Calculated properties

Task: estimate the ωB97M-V/SMD//B3LYP-D4 result for aqueous Si-Ge scission with OH⁻ as the etching species (Si(GeH₃)(OH)₂-GeH₃ cluster for SiGe) (4 additional explicit water molecules, 1 M etchant, associative mechanism) (remark: this method missed its lab check; the change with temperature is unreliable; ωB97M-V's barriers for Ge and SiGe are far above those from measured etch rates).
Answer: Gibbs energy barrier at 80 °C (largest rise from the reactants or any minimum reached first) 57.8 kJ/mol and log10 of the Eyring rate per bond in s⁻¹ (80 °C, 1 mol/L of etchant) 4.3

Q: What does ωB97M-V/SMD//B3LYP-D4 give for the aqueous-phase hydrolysis of the Mo-O linkage by H₃O⁺ in the MoO₂(OH)-OMoO₂OH cluster representing MoO₃ (1 M etchant, +3 explicit H2O, hydrolytic cleavage) (remark: this method missed its lab check; the change with temperature is unreliable; the metal has fewer neighbors than in many solids, so may react far more easily than its film; the metal may hold too few waters; ωB97M-V's barriers on metals are below measured ones; forms with a further bridge, which can be much lower, were left out)?
A: The Gibbs energy barrier at 80 °C (largest rise from the reactants or any minimum reached first) is 60.1 kJ/mol, the log10 of the Eyring rate per bond in s⁻¹ (80 °C, 1 mol/L of etchant) is 4.0, the Gibbs energy barrier at 160 °C (largest rise from the reactants or any minimum reached first) is 77.2 kJ/mol and the log10 of the Eyring rate per bond in s⁻¹ (160 °C, 1 mol/L of etchant) is 3.6.

Task: estimate the ωB97M-V/SMD//B3LYP-D4 result for Ge-H bond breaking of Ge(GeH₃)₃-H, modeling germanium, by water with the help of H₃PO₄ in aqueous medium (3 additional explicit water molecules, 1 M etchant, direct pathway without adduct formation) (remark: this method missed its lab check; the change with temperature is unreliable; ωB97M-V's barriers for Ge and SiGe are far above those from measured etch rates).
Answer: Gibbs energy barrier at 80 °C (largest rise from the reactants or any minimum reached first) 167.7 kJ/mol, log10 of the Eyring rate per bond in s⁻¹ (80 °C, 1 mol/L of etchant) -11.9, Gibbs energy barrier at 160 °C (largest rise from the reactants or any minimum reached first) 183.7 kJ/mol and log10 of the Eyring rate per bond in s⁻¹ (160 °C, 1 mol/L of etchant) -9.2